Computed values

At the r2SCAN level, Rb2VF4 (I4/mmm) shows a total magnetic moment per atom of 0.0 μB/atom.